First-principles data

| Compound | Symmetry | System | Functional | Remark | Result |
|---|---|---|---|---|---|
| orthorhombic iron(II) disulfide | - | (001) biaxial strain, ε = -0.75% | WC | - | theoretical direct gap Eg,dir 1.277 eV |
| MgPb4Se2Te3 | R3m, No. 160 | - | GFN1-xTB (tight binding) | without LO-TO splitting | highest Γ-point phonon frequency 218 1/cm |
| Br5CdClRbY | P1, No. 1 | uniaxial [001] strain of +2%, laterally clamped | PBEsol | - | static k value 7 |
| rutile GeO2 | P42/mnm | +1.5% shear strain between [001] and [110] | SevenNet-l3i5+D3(BJ) (machine-learned potential) | - | energy relative to the unstrained structure 0.918 meV atom⁻¹; shear stress 2.049 GPa |
| Be2F6Mg | P-31m, No. 162 | - | HSE06+BSE | - | Eb (lowest direct exciton) 1.583 eV; lowest bright exciton energy 9.426 eV; index of refraction at 589 nm (excitons included) 1.499 |
| AuCu3Mg4 | P4/mmm, No. 123 | - | PET-MAD-S 1.6 (machine-learned potential) | - | average volume per atom 16 Å³ per atom |
| BaIn2 | Fd-3m, No. 227 | - | r2SCAN | - | density of states within about 0.2 eV of the Fermi energy 0.590 states/eV per atom; direction-averaged Drude plasma frequency 5.101 eV; orientationally averaged ρλ figure of merit 14.36 10⁻¹⁶ Ω m² |
| Al3As5Ga2 | Imm2, No. 44 | - | r2SCAN | without LO-TO splitting | highest Γ-point phonon frequency 370 1/cm |
| Ni2GeO4 | Fd-3m | at 8 GPa | PET-OMat-S (machine-learned potential) | - | wavenumber of the lowest-lying optical phonon at the Brillouin zone centre (negative if imaginary) 157.7 1/cm |
| Pd2Tl3 | P-3m1, No. 164 | (10-10) biaxial strain, ε = -2.4% | r2SCAN+SOC | - | theoretical electronic band gap 0.0 eV |
| BrCsI2K2 | Immm, No. 71 | - | HSE06+BSE | - | Eb (lowest direct exciton) 0.783 eV; lowest bright exciton energy 4.014 eV; index of refraction at 589 nm (excitons included) 1.854 |
| Be2HgS2Se | R3m, No. 160 | - | HSE06 | - | average volume per atom 19 Å³ per atom |
| KLiHgS2 | I-4m2 | - | PBEsol | - | electron effective mass 0.18 mₑ |
| PtSe2Te2Zr | P3m1, No. 156 | +0.75% uniaxial strain parallel to [11-20] | optB88-vdW | - | theoretical electronic band gap 0.0 eV |
| LaGa2Al2 | Fmmm | - | rev-vdW-DF2 | - | density of states within about 0.4 eV of the Fermi energy 0.442 states/eV per atom |
| Pb3HgSe4 | P4/mmm | - | PET-OMat-S (machine-learned potential) | - | average volume per atom 29 Å³ per atom |